Simulation summary

In2GaAs2Sb [Cm], (010) face, 4.3 Å slab by DFT (r2SCAN) → calculated E_g 1.59 eV
Al [Fm-3m], (111) surface, 9.2 Å film by DFT (r2SCAN) → calculated E_g 0.00 eV [experiment: bulk Al (Fm-3m): band gap 0 eV (a metal, no gap)]
InGaAl2P4 [Cm], (010) face, 9.8 Å slab by HSE06@PBE → calculated E_g 1.71 eV
NbTiO4 [Cmmm], (100) face, 9.9 Å slab by DFT (PBEsol) → calculated E_g 0.00 eV
LuThAl6 [P-6m2], (11-20) surface, 9.4 Å film by r²SCAN+D3(BJ)-ATM → calculated E_g 0.00 eV
InGaS2 [R3m], sheet, 1 layer by HSE06@PBE → calculated E_g 2.84 eV
Sn2S3Se [Pm], sheet, 2 layers by hybrid DFT (HSE06) → calculated E_g 1.63 eV
InGaO3 [R-3], (0001) surface, 14.0 Å film by HSE06@PBE → calculated E_g 3.49 eV [experiment: bulk InGaO3 (β-Ga2O3 type, C2/m): band gap 3.3 eV (approximate)]
CsNaH2O2 [Pm] by HSE06@PBE → calculated E_g 4.18 eV
Na2Bi2S3O [Imm2] by DFT (r2SCAN) → calculated E_g 0.28 eV
LaZnSbO, thin film exposing the (100) face, ≈8-Å-thick layer, indices in the ordered crystal's lattice basis by DFT-LDA → calculated E_g 0.47 eV
FeTi2S4 [C2/m], (001) face, 10.0 Å slab by DFT (PBE) (remark: doubtful) → calculated E_g 0.00 eV